Computed values

DFT-r2SCAN predicts that the 18 Ga atoms in non-crystalline In–Ga–Zn oxide with [In]:[Ga]:[Zn] = 2:1:1 (quenched structure 5, no defects) (remark: such values missed their lab check; a learned potential made the glass) has a mean size of the quadrupole coupling C_Q of ⁷¹Ga (over all) of 15.9 MHz and a mean size of the quadrupole coupling C_Q of ⁷¹Ga (over the 17 bonded to 4 O) of 16.3 MHz.

HSE06 on r2SCAN geometries gives amorphous In-Ga oxide (In:Ga = 1:1) (defect-free) (remark: such values missed their lab check; a learned potential made the glass) a mean size of the quadrupole coupling C_Q of ⁷¹Ga (highest of 4 quenched samples) of 18.2 MHz and a scatter (1σ) of the mean size of the quadrupole coupling C_Q of ⁷¹Ga (over 4 quenched samples) of 1.0 MHz.

HSE06 on r2SCAN geometries gives the 12 Ga atoms in amorphous In-Ga-Zn oxide (In:Ga:Zn = 1:1:4) (defect-free, quenched sample 2) (remark: such values missed their lab check; a learned potential made the glass) a mean size of the quadrupole coupling C_Q of ⁷¹Ga (over all) of 15.8 MHz and a mean size of the quadrupole coupling C_Q of ⁷¹Ga (over the 11 bonded to 4 O) of 15.6 MHz.

HSE06 on r2SCAN geometries gives the 24 Ga atoms in low-density non-crystalline InGaZnO$_4$ (mass density 5.24 g/cm³) (quenched structure 6, no defects) (remark: such values missed their lab check; a learned potential made the glass) a mean size of the quadrupole coupling C_Q of ⁷¹Ga (over all) of 16.4 MHz, a mean size of the quadrupole coupling C_Q of ⁷¹Ga (over the 21 bonded to 4 O) of 17.0 MHz and a mean size of the quadrupole coupling C_Q of ⁷¹Ga (over the 3 bonded to 5 O) of 12.1 MHz.